Computed values

rev-vdW-DF2 predicts that N(CH3)3 release from AlH3(N(CH3)3)* on Ru(0001) precovered with 13.8 Al per nm², leaving AlH3* and N(CH3)3* (simulation cell of 1.02 nm² in the surface plane) (remark: this method missed its lab check on clean surfaces' barriers; an adsorbed state may be short-lived; the surface itself rearranges; no saddle, as the path falls straight to the products) has an Ea along the proposed path (from the adsorbed reactant) of 0.13 eV.
r2SCAN+rVV10//rev-vdW-DF2 predicts that the reaction Al(Me-amd)I2* → Al(Me-amd)I* + I* on Al-terminated NiAl(100) (Me-amd: N,N'-dimethylacetamidinate) (remark: the same calculation in rev-vdW-DF2 missed its lab check; a bond is so stretched that an adsorbate may be little more than its pieces; close to its periodic image, so may depend on the cell's size; no saddle was found on the path) has an Ea along the proposed path (from the adsorbed reactant) of 0.16 eV.
RPBE//rev-vdW-DF2 predicts that the reaction SiBr2CH3* → SiBrCH3* + Br* on Mo/Si-terminated tetragonal MoSi2(110) (remark: no saddle, and the path may rise further) has an Ea along the proposed path (from the adsorbed reactant) of 0.13 eV.
r2SCAN+rVV10//rev-vdW-DF2 gives the reaction Si2H6* → SiH3SiH2* + H* on Si-terminated CoSi2(111) precovered with 1.8 PF3 per nm² (simulation cell of 1.12 nm² in the surface plane) (remark: the same calculation in rev-vdW-DF2 missed its lab check on clean surfaces' barriers; the barrier may be far too high, as the top wasn't joined to the reactant; no saddle, as the path falls straight to the products) an Ea along the proposed path (from the adsorbed reactant) of 0.16 eV.
rev-vdW-DF2 predicts that the reaction Al(CH3CH(CH2)CH3)2(N(CH3)2)* → Al(CH3CH(CH2)CH3)(N(CH3)2)* + CH3CH(CH2)CH3* on Al-terminated D023-ZrAl3(110) (remark: this method missed its lab check; no saddle was found on the path) has an Ea along the proposed path (from the adsorbed reactant) of 0.12 eV and a highest energy on the proposed pathway, relative to the vapor-phase reactant of -1.92 eV.
r2SCAN+rVV10//rev-vdW-DF2 gives the dissociation of adsorbed MoO2Cl2 into adsorbed MoO2Cl and Cl on C2H5-precovered Mo(110) (3.6 C2H5 per nm²) (simulation cell of 1.12 nm² in the surface plane) (remark: the same calculation in rev-vdW-DF2 missed its lab check on clean surfaces' barriers; the layer rearranges into a higher form than its reference, and a lower one may exist; it may split as it lands; no saddle, and the path may rise further) an Ea along the proposed path (from the adsorbed reactant) of 0.28 eV.
rev-vdW-DF2 gives the reaction AlH2(Cp)* → AlH2* + (Cp)* on Al-terminated Ni2Al3(10-11) (remark: this method missed its lab check; an adsorbate's ring lies on the surface, and has nearly left its metal; an earlier saddle may be higher; no saddle was found on the path) an Ea along the proposed path (from the adsorbed reactant) of 0.24 eV.
RPBE//rev-vdW-DF2 gives the reaction Ti(CH3)Cl3* → Ti(CH3)Cl2* + Cl* on Al-terminated γ-TiAl(110) precovered with 6.6 C2H5 per nm² (simulation cell of 1.37 nm² in the surface plane) (remark: the surface itself rearranges; an adsorbed state may be short-lived; the barrier may be far too high, as the path may not begin at the reactant's lowest pose; the layer rearranges into a higher form than its reference, and a lower one may exist; may include a further rebuilding of the surface; the barrier may be far too high, as the top wasn't joined to the reactant; no saddle, as the path falls straight to the products; the reactant is unbound in this method, so this means little) an Ea along the proposed path (from the adsorbed reactant) of 3.57 eV.
optB88-vdW//rev-vdW-DF2 predicts that IrCl(CO)3(ads) → Ir(CO)3(ads) + Cl(ads) over Cl-precovered (5.9 per nm²) Al/Ir-terminated IrAl(110) (simulation cell of 1.02 nm² in the surface plane) (remark: the same calculation in rev-vdW-DF2 missed its lab check on clean surfaces' barriers; the layer rearranges into a higher form than its reference, and a lower one may exist; an adsorbed state may be short-lived; the barrier may be far too high, as the top wasn't joined to the reactant; no saddle, as the path falls straight to the products) has an Ea along the proposed path (from the adsorbed reactant) of 0.62 eV.
RPBE//rev-vdW-DF2 predicts that the reaction Ir(C2H4)2(acac)* → Ir(CH3C(O)CC(CH3)O)(C2H4)2* + H* on Ir(111) precovered with 5.0 C2H5 per nm² (1.61 nm² cell, acac: acetylacetonate) (remark: the barrier may be far too high, as the top wasn't joined to the reactant; no saddle, as the path falls straight to the products; the reactant is unbound in this method, so this means little) has an Ea along the proposed path (from the adsorbed reactant) of 5.60 eV.
RPBE//rev-vdW-DF2 predicts that Al(C2H5)3* → Al(C2H5)2* + C2H5* on Al-terminated Al3Ta(110) with 5.0 C2H5 nm⁻² preadsorbed (simulation cell of 1.4 nm² in the surface plane) (remark: it may split as it lands; the layer rearranges into a higher form than its reference, and a lower one may exist; no saddle, and the path may rise further; the reactant is unbound in this method, so this means little) has an Ea along the proposed path (from the adsorbed reactant) of 4.06 eV.
rev-vdW-DF2 gives the surface reaction HCOOH* → COOH* + H* on the (211) face of rhodium at an initial methylcyclopentadienyl (MeCp) coverage of 1.7 nm⁻² (simulation cell of 1.78 nm² in the surface plane) (remark: this method missed its lab check on clean surfaces' barriers; the layer has a lower arrangement that the search missed; no saddle, as the path falls straight to the products) an Ea along the proposed path (from the adsorbed reactant) of 0.07 eV and an energy at the proposed path's maximum minus that of the non-interacting adsorbed products of 0.81 eV.
optB88-vdW//rev-vdW-DF2 gives CoH(PF3)4(ads) → Co(PF3)4(ads) + H(ads) over H-precovered (10.2 per nm²) Co/Si-terminated CoSi(100) (simulation cell of 1.56 nm² in the surface plane) (remark: the same calculation in rev-vdW-DF2 missed its lab check on clean surfaces' barriers; the barrier may be too high, as the path starts above the reactants' lowest state; no saddle, and the path may rise further) an Ea along the proposed path (from the adsorbed reactant) of 0.54 eV and a highest energy on the proposed pathway, relative to the vapor-phase reactant of -0.27 eV.
optB88-vdW//rev-vdW-DF2 gives the reaction Ni(CH2CHCH2)2* → Ni(CH2CHCH2)* + CH2CHCH2* on Ni-terminated δ-Ni2Si(100) (axes b < a < c) precovered with 22.9 Ni per nm² (simulation cell of 1.05 nm² in the surface plane) (remark: the same calculation in rev-vdW-DF2 missed its lab check on clean surfaces' barriers; close to its periodic image, so may depend on the cell's size; an adsorbed state may be short-lived; no saddle, as the path falls straight to the products) an Ea along the proposed path (from the adsorbed reactant) of 0.16 eV.